First-principles data

Q: What does DFT (r2SCAN) give for the (10-14) surface of Ca3Pd7B2 in R-3m?
A: The work function φ is 3.35 eV.

Task: estimate the DFT (r2SCAN) result for NbScN2(10-14) in R-3m, #166.
Answer: work function φ 2.66 eV